Computed values

LAK on r2SCAN geometries predicts that an In atom (bonded to 6 O; 3.98 Å from the defect) at an O vacancy (charge 0; the missing O was bonded to 3 In and 1 Ga; nearest metals In at 1.7 Å, Ga at 1.8 Å, In at 2.4 Å, In at 2.6 Å and Zn at 3.3 Å) in low-density amorphous InGaZnO<sub>4</sub> (5.53 g/cm³) (remark: such values missed their lab check, which had only other elements; a learned potential made the glass) has a ¹¹⁵In nuclear quadrupole coupling constant (C_Q) of -154 MHz.